ωB97M-V/SMD//B3LYP-D4 predicts that the transition state of the second step of aqueous silicon–nitrogen bond cleavage by OH⁻ in the silicon nitride model compound Si(NHSiH3)(NH2)2–NHSiH3 (3 further explicit waters, etchant at 1 mol/L, associative path; at this point: H transfer) has a Wiberg bond index (WBI) for the Si-N bond to the departing group of 0.43, an IAO atomic charge at the Si centre of 1.70 e and an IAO charge q(N) of the leaving atom of -1.04 e. ωB97M-V/SMD//B3LYP-D4 gives the third intermediate in the aqueous cleavage of the Si-N bond of Si(NH2)2(OH)-NHSiH3 (a cluster model of silicon nitride) by water (helped by ethylenediamine) (3 further explicit waters, etchant at 1 mol/L, associative path; at this point: adduct) a Wiberg bond index (WBI) for the Si-N bond to the departing group of 0.40, an IAO atomic charge at the Si centre of 1.74 e and an IAO charge q(N) of the leaving atom of -0.94 e.